Simulation summary

Q: What does r2SCAN meta-GGA give for Mn3Ru [P4/mmm]?
A: The magnetization M is 1.03 μ_B/atom.

Task: estimate the r2SCAN meta-GGA result for Cr2P [P-62m].
Answer: magnetization M 0.32 μ_B/atom

Q: What does r2SCAN meta-GGA give for LuF3 [Pnma]?
A: The magnetization M is 0.00 μ_B/atom.

Q: What does DFT (PBE) give for KTaN2 [R-3m]?
A: The magnetization M is 0.00 μ_B/atom.

Q: What does r2SCAN+U give for Ni2P2O7 [P-31m]?
A: The magnetization M is 0.00 μ_B/atom.

Task: estimate the r2SCAN+rVV10 result for PaOF3 [Cm].
Answer: magnetization M 0.00 μ_B/atom

Q: What does r2SCAN meta-GGA give for Cs5InSn3 [P2_1/m]?
A: The magnetization M is 0.00 μ_B/atom.

Task: estimate the r2SCAN+U result for Fe2Mo3O12 [Imm2].
Answer: magnetization M 0.00 μ_B/atom

Q: What does DFT (PBE) give for LaTa2 [Fd-3m]?
A: The magnetization M is 0.00 μ_B/atom.

Task: estimate the DFT (PBEsol) result for Na2AgAuS2 [Ibam].
Answer: magnetization M 0.00 μ_B/atom

Q: What does r2SCAN+rVV10 give for CsCaP3O9 [Pnma]?
A: The magnetization M is 0.00 μ_B/atom.

Q: What does r2SCAN meta-GGA give for NdIrSi3 [I4mm] (remark: 4f moments left out)?
A: The magnetization M is 0.00 μ_B/atom.

Q: What does DFT (PBE) give for Cs4Pd2Sn9 [P4]?
A: The magnetization M is 0.00 μ_B/atom.

Task: estimate the HSEsol result for Ba2AsCl [R-3m].
Answer: magnetization M 0.00 μ_B/atom

Q: What does HSE06 hybrid DFT give for Tl2MgCdF6 [P4/mmm]?
A: The magnetization M is 0.00 μ_B/atom.

Task: estimate the HSE06 hybrid DFT result for NaH2(BH4) [Fdd2].
Answer: magnetization M 0.00 μ_B/atom